Computed values

Ru Σ7 (0001) twist GB (hcp) with Mg, solute swapped for a Ru atom 1.1 Å from the plane of the boundary, one per 1.33 nm² of boundary area by r²SCAN (remark: this method missed its lab check) → segregation energy from a substitutional site in bulk Ru (negative if bound) -0.62 eV